First-principles data

## wolframite-type ScTaO4 (P2/c)
G0W0 from r2SCAN (with r2SCAN's spin-orbit coupling added) results
calculated excess of the least direct gap over the band gap by G0W0 with spin-orbit coupling: 0.00 eV

## defect chalcopyrite zinc indium telluride
G0W0 from r2SCAN (with r2SCAN's spin-orbit coupling added) results
calculated excess of the least direct gap over the band gap by G0W0 with spin-orbit coupling: 0.00 eV

## Cd4BeSe5 (I-4, #82)
G0W0 from r2SCAN (with r2SCAN's spin-orbit coupling added) results
calculated excess of the least direct gap over the band gap by G0W0 with spin-orbit coupling: 0.00 eV